Calculated properties

According to HSE06+D3(BJ), monoclinic GaSbSeTe$_{2}$ (C2/m) (at the lattice parameters of ScSbSeTe$_{2}$) has a theoretical energy band gap of 0.00 eV.